We ran TASK on N_O in the vicinity of the SiO2/Si3N4 heterointerface (0.3 Å from interface 2 in a-Si3N4, coordinated by 2 Si) (remark: one site in one model; shallow levels aren't counted) and found that its lowest-formation-energy charge state with the Fermi level at the valence band edge of amorphous Si3N4 is 0.00 e and its stable charge state with the Fermi level at the conduction band minimum of a-Si3N4 is -1 e.